Formula	Symmetry	Case	Theory	IP [eV]
GaAlAsSb	P3m1	(11-20) surface, 6.3 Å film	PBE	5.1
wurtzite beryllium oxide	P6_3mc	(10-10) facet, d_slab = 9.3 Å	PBE	7.0
rhombohedral Al4InP3As2	R3m	(11-20) facet, d_slab = 4.0 Å	LAK	6.1
orthorhombic ZnMg4O5	Immm	(010) facet, d_slab = 4.2 Å	LDA	5.2